First-principles data

## reaction CH3CH* + O* → CH2CH* + OH* on the Rh(211) surface
r2SCAN+rVV10//rev-vdW-DF2 results
remark: the same calculation in rev-vdW-DF2 missed its lab check; the slab's lower magnetic state isn't used
barrier height from the separately adsorbed reactants: 0.93 eV

## polar dissociation of an isolated WClBr molecule to WBr⁺ and Cl⁻ by electron impact
r2SCAN-D4//ωB97X-D3(BJ) results
remark: not checked against measurements; a ground state's spin is unsure
reaction threshold energy from thermochemistry at 0 K: 8.83 eV

## W [Im-3m], pure shear stress on the (001) plane in the [100] direction
r2SCAN results
minimum eigenvalue of the acoustic tensor at 23.7% shear strain: 6.6 GPa

## tetragonal P42/nmc ZrO2 with Y and Mo substituting 12.5% and 6.25% of the cations, respectively, relaxed lattice parameters and positions (zero stress), one Zr26Y4Mo2O64 SQS, no configurational averaging
r2SCAN results
remark: the same calculation in r2SCAN+rVV10 missed its lab check
ΔE vs. Pca2_1: -26.1 meV per formula unit